Calculated properties

Q: What does r2SCAN+rVV10 give for C22H22MnN8O6S2 [P-1]?
A: The elastic constant (C44) is 9.5 GPa, the elastic constant (C55) is 6.9 GPa, the elastic constant (C66) is 5.4 GPa, the elastic constant (C14) is 0.8 GPa, the elastic constant (C15) is 6.1 GPa and the elastic constant (C16) is -1.8 GPa.

Task: estimate the r2SCAN result for Zr2GaGe [P21/m].
Answer: elastic constant (C46) 29.1 GPa

Q: What does r2SCAN+rVV10 give for P2S3Se3Sn [R3, #146]?
A: The elastic constant (C11) is 80.2 GPa, the elastic constant (C12) is 18.5 GPa, the elastic constant (C13) is 2.4 GPa, the elastic constant (C33) is 30.6 GPa, the elastic constant (C44) is 6.8 GPa and the elastic constant (C14) is -0.4 GPa.

Task: estimate the r2SCAN result for CrCu3S2Te2 [Cmm2, #35].
Answer: elastic constant (C11) 82.8 GPa, elastic constant (C12) 24.6 GPa, elastic constant (C13) 24.1 GPa, elastic constant (C22) 57.3 GPa, elastic constant (C23) 24.2 GPa and elastic constant (C33) 60.7 GPa

Q: What does r2SCAN give for Ca4CuAl3 [Pmm2]?
A: The elastic constant (C11) is 34.6 GPa, the elastic constant (C12) is 30.8 GPa, the elastic constant (C13) is 24.2 GPa, the elastic constant (C22) is 79.5 GPa, the elastic constant (C23) is 22.8 GPa and the elastic constant (C33) is 61.4 GPa.

Task: estimate the r2SCAN result for Ca2LaAgF8 [I4/mmm].
Answer: elastic constant (C11) 129 GPa, elastic constant (C12) 50.5 GPa, elastic constant (C13) 58.4 GPa, elastic constant (C33) 155 GPa, elastic constant (C44) 29.4 GPa and elastic constant (C66) 23.4 GPa

Q: What does r2SCAN+U give for Mn4O3F5 [Imm2]?
A: The elastic constant (C44) is 17.7 GPa, the elastic constant (C55) is 59.2 GPa and the elastic constant (C66) is 21.3 GPa.

Q: What does r2SCAN give for MoN2Zn [P6_3/mmc, #194]?
A: The elastic constant (C11) is 535 GPa, the elastic constant (C12) is 202 GPa, the elastic constant (C13) is 129 GPa, the elastic constant (C33) is 502 GPa and the elastic constant (C44) is 67.8 GPa.

Task: estimate the r2SCAN result for Au4RhTi [Cm, #8].
Answer: elastic constant (C46) -17.4 GPa

Q: What does r2SCAN give for ordered Ba0.5Sr0.5GaSi [P-3m1, #164]?
A: The elastic constant (C11) is 137 GPa, the elastic constant (C12) is 32.5 GPa, the elastic constant (C13) is 22.2 GPa, the elastic constant (C33) is 87.6 GPa, the elastic constant (C44) is 41.1 GPa and the elastic constant (C14) is -2.2 GPa.

Task: estimate the r2SCAN result for CuS8V4 [F-43m, #216].
Answer: elastic constant (C11) 112 GPa, elastic constant (C12) 61.1 GPa and elastic constant (C44) 20.5 GPa

Task: estimate the r2SCAN+rVV10 result for LiPdCl4 [P-1].
Answer: elastic constant (C11) 66.7 GPa, elastic constant (C12) 12.9 GPa, elastic constant (C13) 11.9 GPa, elastic constant (C22) 53.5 GPa, elastic constant (C23) 8.8 GPa and elastic constant (C33) 29.3 GPa